Calculated properties

* zinc oxide (ZnO), zinc-site silver next to zinc-site indium, charge +1, spin 1/2, about C1 symmetry, nucleus: Zn with 4 O at 1.96 to 1.99 Å, 3.06 Å from the atom with the most spin: r²SCAN on HSE06 geometries (remark: the isotropic part lacks core polarization) isotropic ⁶⁷Zn hyperfine coupling a -6.79 MHz, axial ⁶⁷Zn hyperfine coupling b (A∥ = a + 2b) 1.09 MHz